Within GGA-PBEsol, a pseudomorphic V overlayer on Fe(100) (remark: the same calculation in r2SCAN+rVV10 missed its lab check on wetting; the program warned about an electronic state) is found to have a cohesive energy per atom of the first monolayer on the substrate, including film–substrate bonding, vs. free atoms (positive = bound) of 6.12 eV.

Within r2SCAN+rVV10, pseudomorphic Co on bare TaC(100) (remark: this method missed its lab check on wetting) is found to have a cohesive energy per atom of the first monolayer on the substrate, including film–substrate bonding, vs. free atoms (positive = bound) of 3.78 eV.

Within GGA-PBEsol, a pseudomorphic Pb film on monolayer MoS₂ (remark: the same calculation in r2SCAN+rVV10 missed its lab check on wetting; the program warned about an electronic state) is found to have a cohesive energy per atom of the first monolayer on the substrate, including film–substrate bonding, vs. free atoms (positive = bound) of 2.79 eV.

Within r2SCAN+rVV10, pseudomorphic Pd on bare θ-TaN(0001), ending in Ta (remark: this method missed its lab check on wetting; the slab's magnetism may be an artefact) is found to have a cohesive energy per atom of the first monolayer on the substrate, including film–substrate bonding, vs. free atoms (positive = bound) of 5.68 eV.